First-principles data

crystal; symmetry; case; method; remark; relaxed cleavage energy (sum over both faces) [J m-2]
elemental iron; Im-3m; cleavage fracture on a (100) plane decorated with P_Fe substitutional defects, 3.22 P per nm² or 1 per 4 primitive cells of the plane, neutral cell, cut between atomic planes 1.39 Å apart; r2SCAN on rescaled PBEsol geometries; not checked against measurements; 4.34